[PBE] MoS2, sheet: ionization energy = 5.89 eV
[r2SCAN+D4] MgAg2La (Fm-3m), (110) surface, 10.1 Å film: work function = 2.63 eV
[LDA] ZrSiGe2O8 (P2/m, no. 10) (remark: doubtful: it includes the strain energy of another functional's geometry): energy of formation = -2.64 eV/atom
[PBEsol] Ni, (0001)-oriented film, ≈12 Å thick, Ni → Co substitution at the outermost Ni sites: work function = 5.28 eV
[PBE+D4] NiAs-type MgTe (P63/mmc, no. 194), (10-10) surface plane, thickness t = 10.9 Å: electron affinity = 4.22 eV
[PW91] CoMnLi2As2 (P-4m2, no. 115), (001) surface plane, thickness t = 18.7 Å (remark: doubtful): net moment = 0.20 μB/atom
[r2SCAN] Mg4CaO5 (R-3m, no. 166): calculated widest gap near the Fermi level = 4.885 eV, calculated gap between filled and empty levels = 4.885 eV
[r2SCAN+D3(BJ)-ATM] NbSiC2 (P63mc), As substituting for C (next to 3 Nb and 1 Si), 1 in 16: substitution energy = 1.35 eV
[HSE06@PBE] alpha-HfNBr, isolated sheet, 1-layer-thick film: ionization energy = 6.81 eV
[SevenNet-l3i5 (machine-learned potential)] Rb2SnBrCl5 (I4mm): highest zone-centre vibration of the computed cell = 278.5 cm⁻¹, energy of mixing from Rb2SnBr6 and Rb2SnCl6 in the Fm-3m structure = 2.468 meV/atom
[PBEsol] NbS2, neutral niobium vacancy defect in a sheet, Nb-rich limit, 36-atom supercell: defect formation energy = 6.52 eV
[PET-MAD-S 1.6 (machine-learned potential)] TiW2CN2 (P-6m2): shear modulus (Hill average) = 196.5 GPa, Young's modulus (Hill average) = 475.7 GPa, elastic constant C11 = 499.2 GPa, elastic constant C12 = 158.0 GPa, elastic constant C13 = 125.4 GPa, elastic constant C33 = 658.2 GPa